Compound  Symmetry  Method  Computed band gap [eV]
NaAg2AlF6  P21/c  DFT-HSE06  4.43
Zn(OH)2  P212121  DFT-HSE06  4.99
As₁₅Br₁₅S₁₆Te₂  P1  DD-r2SCANH with spin-orbit coupling  1.30
Mn₄O₁₂Sr₃Tl₂  C2/m  DFT-HSE06  2.60